First-principles data

Compound  Symmetry  Case  Functional  Surface energy per unit area [J/m²]
monoclinic NaNd$_2$OsO$_6$  P2$_1$/c  (010) face, O-terminated, with O beneath  r²SCAN  1.41